Simulation summary

Crystal	System	Method	Remark	Result
monoclinic (P21/c) Hf0.25Zr0.75O2 with Ti on 3.12% of the cation sites	stress-free, one quasi-random Zr24Hf7TiO64 cell	r²SCAN	-	mean strain-clamped static permittivity, electronic plus ionic 20.2; smallest principal component of the clamped static dielectric tensor 16.4; intermediate principal value of the clamped static dielectric tensor 21.1; maximum principal value of the clamped static dielectric tensor (constant strain) 23.2
gallium- and scandium-doped Pca2_1 Hf0.5Zr0.5O2 with the two dopants on 3.12% and 3.12% of the cation sites respectively and 1.56% of the O sites vacant for charge compensation	cell and ions relaxed to zero stress, single Hf15Zr15GaScO63 SQS cell	GGA-PBEsol	-	mean strain-clamped static permittivity, electronic plus ionic 24.6; static dielectric constant along the long a axis at fixed strain 21.5; static dielectric constant along b at fixed strain 26.0; εc at fixed strain (static, polar axis) 26.1
perovskite BaTiO3 with 2 K on the Ba site and 2 Ta on the Ti site in 8 formula units	single SQS supercell, relaxed to zero stress, Cm symmetry, pseudocubic lattice with a ≤ b ≤ c, monodomain at 0 K, strain clamped	LDA	the same calculation in r2SCAN+rVV10 missed its lab check; the cell is polar, so this may be a frozen ferroelectric's response	orientationally averaged static dielectric constant 64.4; static relative permittivity along the a axis 74.6; b-axis static dielectric constant 74.6; static permittivity εc 43.9
polar orthorhombic (Pca21) ZrO2 with Ce on 12.5% of the cation sites, with the dopants filling adjacent cation planes in turn, normal to the polar phase's a axis	stress-free, Zr28Ce4O64 cell	GGA-PBEsol	-	mean strain-clamped static permittivity, electronic plus ionic 29.3; static dielectric constant along the long a axis at fixed strain 24.6; static dielectric constant along b at fixed strain 31.1; εc at fixed strain (static, polar axis) 32.2
Hf0.5Zr0.5O2:(Sc,Cl) in the polar Pca2₁ phase, 6.25% cation-site Sc and 3.12% anion-site Cl	cell and ions relaxed to zero stress, single Hf15Zr15Sc2O62Cl2 SQS cell	HSE	-	mean strain-clamped static permittivity, electronic plus ionic 23.8; static dielectric constant along the long a axis at fixed strain 20.5; static dielectric constant along b at fixed strain 24.9; εc at fixed strain (static, polar axis) 25.9
rock-salt MgO with 2 Zr for Mg and 2 Mg vacancies per 16 formula units	lowest-energy configuration located, stress-free, space-group symmetry C2/m, apc ≤ bpc ≤ cpc, clamped single domain at 0 K	r²SCAN+rVV10 with PBEsol's Born charges and ε∞	this method missed its lab check; r2SCAN+rVV10 misses the rise in permittivity seen in real (Be,Mg)O films	orientationally averaged static dielectric constant 12.8; static relative permittivity along the a axis 10.7; b-axis static dielectric constant 13.8; static permittivity εc 13.8
Sn-substituted ZrO2 (monoclinic, P21/c) with a Sn cation fraction of 6.25%	in-plane lattice fixed to the polar phase's (111) plane at -2% biaxial strain, most stable orientation of this phase, one Zr30Sn2O64 special quasirandom structure	GGA-PBEsol	not checked against measurements; the monoclinic phase is strongly distorted	mean strain-clamped static permittivity, electronic plus ionic 22.8; static relative permittivity perpendicular to the film, strain fixed, long axis ~55° and twofold axis ~55° from the normal, normal in its acute angle 21.7; ε∞ (mean) 5.27; smallest principal component of the clamped static dielectric tensor 17.0; intermediate principal value of the clamped static dielectric tensor 22.4; maximum principal value of the clamped static dielectric tensor (constant strain) 28.9
perovskite SrZrO3 with 4 Hf for Zr in 8 formula units	one quasi-random cell, stress-free, space group P-1, pseudocubic axes a ≤ b ≤ c, single domain at 0 K and fixed strain	r²SCAN+rVV10 with PBEsol's Born charges and ε∞	this method missed its lab check	orientationally averaged static dielectric constant 30.7; static relative permittivity along the a axis 31.8; b-axis static dielectric constant 30.1; static permittivity εc 30.1
P21/c Hf0.25Zr0.75O2 with 6.25% of the cations replaced by La, charge-balanced by O vacancies at 1.56% site concentration	cell and ions relaxed to zero stress, single Zr23Hf7La2O63 SQS cell	HSE	-	mean strain-clamped static permittivity, electronic plus ionic 19.7; smallest principal component of the clamped static dielectric tensor 16.8; intermediate principal value of the clamped static dielectric tensor 20.5; maximum principal value of the clamped static dielectric tensor (constant strain) 21.9
(Sr, W) co-doped monoclinic HfO2 (P21/c) with 3.12% Sr and 3.12% W on the cation sites	cell and ions relaxed to zero stress, single Hf30SrWO64 SQS cell	r²SCAN	-	mean strain-clamped static permittivity, electronic plus ionic 18.6; smallest principal component of the clamped static dielectric tensor 15.1; intermediate principal value of the clamped static dielectric tensor 19.4; maximum principal value of the clamped static dielectric tensor (constant strain) 21.2
P21/c Hf0.5Zr0.5O2 with 6.25% of the cations replaced by Sr, charge-balanced by O vacancies at 3.12% site concentration	in-plane lattice fixed to the polar phase's (001) plane at +2% biaxial strain, most stable orientation of this phase, one Hf15Zr15Sr2O62 special quasirandom structure	LDA	not checked against measurements	mean strain-clamped static permittivity, electronic plus ionic 18.3; clamped static ε⊥ with the long axis and the twofold axis in-plane 20.5; ε∞ (mean) 4.99; smallest principal component of the clamped static dielectric tensor 15.6; intermediate principal value of the clamped static dielectric tensor 18.7; maximum principal value of the clamped static dielectric tensor (constant strain) 20.5
P21/c Hf0.5Zr0.5O2 with 6.25% of the cations replaced by Tm, charge-balanced by O vacancies at 1.56% site concentration	cell and ions relaxed to zero stress, single Hf15Zr15Tm2O63 SQS cell	LDA	-	mean strain-clamped static permittivity, electronic plus ionic 18.0; smallest principal component of the clamped static dielectric tensor 15.1; intermediate principal value of the clamped static dielectric tensor 18.5; maximum principal value of the clamped static dielectric tensor (constant strain) 20.2
Al:ZrO2 (polar Pca2_1, 12.5% cation substitution, dopants clustered on adjacent sites, compensating vacancies on 3.12% of O sites)	Zr28Al4O62 supercell, cell shape and volume relaxed to zero stress	r²SCAN+rVV10	-	mean strain-clamped static permittivity, electronic plus ionic 29.0; static dielectric constant along the long a axis at fixed strain 20.4; static dielectric constant along b at fixed strain 27.9; εc at fixed strain (static, polar axis) 38.8
HfO2 (polar orthorhombic, No. 29) doped with Sr and Ta on 3.12% and 6.25% of the cation sites respectively	cell and ions relaxed to zero stress, single Hf29Ta2SrO64 SQS cell	HSE	-	mean strain-clamped static permittivity, electronic plus ionic 21.8; static dielectric constant along the long a axis at fixed strain 19.2; static dielectric constant along b at fixed strain 24.0; εc at fixed strain (static, polar axis) 22.2
perovskite SrHfO3 with 2 Bi for Sr and 1 Sr vacancy in 8 formula units	lowest arrangement found, stress-free, space group Pm, pseudocubic axes a ≤ b ≤ c, single domain at 0 K and fixed strain	GGA-PBEsol	the same calculation in r2SCAN+rVV10 missed its lab check; the cell is polar, so this may be a frozen ferroelectric's response	orientationally averaged static dielectric constant 37.0; static relative permittivity along the a axis 43.6; b-axis static dielectric constant 29.5; static permittivity εc 37.8
P21/c Hf0.5Zr0.5O2 with 6.25% of the cations replaced by Ba, charge-balanced by O vacancies at 3.12% site concentration	in-plane lattice fixed to the polar phase's (111) plane at 0% biaxial strain, most stable orientation of this phase, one Hf15Zr15Ba2O62 special quasirandom structure	LDA	not checked against measurements	mean strain-clamped static permittivity, electronic plus ionic 21.5; static relative permittivity perpendicular to the film, strain fixed, long axis ~55° and twofold axis ~55° from the normal, normal in its acute angle 19.7; ε∞ (mean) 5.07; smallest principal component of the clamped static dielectric tensor 16.8; intermediate principal value of the clamped static dielectric tensor 21.4; maximum principal value of the clamped static dielectric tensor (constant strain) 26.2